Calculated properties

Crystal, System, Method, Remark, avg. bond length (stretching bonds) [Å], Cartesian IFC between the bonded atoms in the bond direction [eV/Å²]
hydroxylated (-111) surface of monoclinic HfO2 with 2.3 terminal OH/nm² and 2.3 bridging OH/nm², "band of the O-H stretch of OH bonded to two Hf (one mode per cell) at the reacting site after the step O-H* + HfBr4 → O-HfBr3* + HBr, 1.3 nm² surface cell", r2SCAN+rVV10, the product may have lower forms, 0.963, 48.7